LiPuH2Cl8 (P-1) / r²SCAN+rVV10 / average Bader volume per Li atom 3.6 Å3 / average Bader volume per Pu atom 16.5 Å3 / average Bader volume per H atom 4.1 Å3 / average Bader volume per Cl atom 31.1 Å3